First-principles data

| crystal | space group | system | method | remark | ω_max(Γ) [cm-1] |
|---|---|---|---|---|---|
| Hg4Te2SSe | Cm, No. 8 | - | PET-MAD-S 1.6 (machine-learned potential) | without LO-TO splitting | 219 |
| C10H10Cl4N2Pt | C2/m, No. 12 | - | rVV10 | without LO-TO splitting | 3151 |
| La4AgAuGe4 | Cm, No. 8 | - | PET-OMAD-S (machine-learned potential) | without LO-TO splitting | 220 |
| CH6BF4N3 | R3m | at 3 GPa | PBEsol+D3(BJ) | without LO-TO splitting | 3472 |